When Ta<sub>4</sub>Nb<sub>4</sub>Pt (space group I4/mmm, tetragonal) is calculated with DFT (r2SCAN), the ρλ figure of merit along the worst transport axis is 12.7 ×10⁻¹⁶ Ω m². When LaFeCoC2 (space group I-4m2) is calculated with DFT (r2SCAN), the ρλ figure of merit along the worst transport axis is 17.2 ×10⁻¹⁶ Ω m². When SrYCu<sub>2</sub> (space group Amm2, orthorhombic) is calculated with DFT (r2SCAN), the ρλ figure of merit along the worst transport axis is 19.3 ×10⁻¹⁶ Ω m². When NbTe<sub>4</sub> (space group P4/mcc, tetragonal) is calculated with r2SCAN+rVV10, the ρλ figure of merit along the worst transport axis is 77.2 ×10⁻¹⁶ Ω m². We ran DFT (r2SCAN) on Sc<sub>4</sub>PtGe<sub>3</sub> (space group Pmm2, orthorhombic) and found that its ρλ figure of merit along the worst transport axis is 42.7 ×10⁻¹⁶ Ω m². We ran DFT (r2SCAN) on ScRh5Al4 (space group P4/mmm) and found that its ρλ figure of merit along the worst transport axis is 22.2 ×10⁻¹⁶ Ω m². When Sc<sub>2</sub>Rh<sub>5</sub>Si (space group Pbam, orthorhombic) is calculated with DFT (r2SCAN), the ρλ figure of merit along the worst transport axis is 25.2 ×10⁻¹⁶ Ω m². We ran DFT (r2SCAN) on Zr<sub>2</sub>MnAg (space group P4/mmm, tetragonal) and found that its ρλ figure of merit along the worst transport axis is 11.6 ×10⁻¹⁶ Ω m² and its charge-current spin polarization P<sub>j</sub> is 38 %. When La8SnBi3Te4 (space group R-3m) is calculated with r2SCAN+rVV10, the ρλ figure of merit along the worst transport axis is 26.9 ×10⁻¹⁶ Ω m². We ran DFT (r2SCAN) on CoRhP (space group P4/nmm, tetragonal) and found that its ρλ figure of merit along the worst transport axis is 26.4 ×10⁻¹⁶ Ω m². We ran DFT (r2SCAN) on HfTiAgAu (space group P4mm, tetragonal) and found that its ρλ figure of merit along the worst transport axis is 25.9 ×10⁻¹⁶ Ω m². We ran DFT (r2SCAN) on Sr<sub>5</sub>In<sub>2</sub>Sn (space group I4/mcm, tetragonal) and found that its ρλ figure of merit along the worst transport axis is 118 ×10⁻¹⁶ Ω m² and its charge-current spin polarization P<sub>j</sub> is 4 %.